Computed values

Task: estimate the TM result for tetragonal PtSiGe in #131.
Answer: N(E) within ~0.4 eV of EF 0.355 states/eV per atom

Task: estimate the DFT-PBEsol result for orthorhombic TiNbMo14 in #65 (under uniaxial strain of +3% in the [001] direction, other dimensions fixed).
Answer: N(E) within ~0.4 eV of EF 0.610 states/eV per atom and longitudinal stress in uniaxial tension (+) or compression (−) 11.26 GPa

Task: estimate the DFT-PBEsol result for monoclinic AgCuSnTe3 in #11.
Answer: N(E) within ~0.4 eV of EF 0.443 states/eV per atom

Q: What does DFT (r2SCAN) give for tetragonal Ta2MnPd9 in #139 (under uniaxial strain of +2.4% in the [100] direction, other dimensions fixed) (remark: not the ground state)?
A: The N(E) within ~0.4 eV of EF is 0.507 states/eV per atom, the near-EF spin polarization is 7.11 %, the maximum local spin moment is 4.453 Bohr magnetons, the E(ε) − E(0) is 8.654 meV/atom and the longitudinal stress in uniaxial tension (+) or compression (−) is 7.254 GPa.

Task: estimate the optB88-vdW result for monoclinic ordered TaTe1.75S0.25 in #6 (biaxial ε∥ = +4.5%, (001) plane).
Answer: N(E) within ~0.4 eV of EF 0.585 states/eV per atom

Task: estimate the DFT (r2SCAN) result for PuIn3 in P4/mmm (+2.4% biaxial strain in the (001) plane) (remark: not the ground state).
Answer: N(E) within ~0.4 eV of EF 0.930 states/eV per atom and maximum local spin moment 5.227 Bohr magnetons

Q: What does rev-vdW-DF2 give for trigonal W2CrTe4Se2 in #156 (collinear AFM, moments changing sign from one (0001) plane to the next)?
A: The N(E) within ~0.4 eV of EF is 0.428 states/eV per atom and the maximum local spin moment is 2.353 Bohr magnetons.

Q: What does r2SCAN+SOC give for C18H12CuS12 in P-1?
A: The N(E) within ~0.4 eV of EF is 0.135 states/eV per atom.